{"compound": "γ-titanium aluminide", "space_group": "P4/mmm", "method": "DFT-PBE", "remark": "doubtful: the cell and its end members may not have kept one structure", "mixing energy relative to Al and Ti in the Fm-3m structure [meV/atom]": -441.7}
{"compound": "L12 trititanium aluminide", "space_group": "Pm-3m", "method": "DFT (LDA)", "remark": "doubtful: it includes the strain energy of another functional's geometry", "mixing energy relative to Al and Ti in the Fm-3m structure [meV/atom]": -324.1}